Simulation summary

We ran GGA-PBEsol on tetragonal FeMnNiPt (space group P4mm) (remark: doubtful) and found that its E_form is -0.03 eV/atom. When tetragonal CdMg2O4Zn (space group P4/mmm) is calculated with GGA-PBEsol, the E_form is -1.89 eV/atom. When trigonal AsBi2Te3 (space group P-3m1) is calculated with GGA-PBEsol, the E_form is -0.01 eV/atom. When tetragonal Gd4TbTl3 (space group I4/mcm) is calculated with PBE+U, the E_form is -0.30 eV/atom.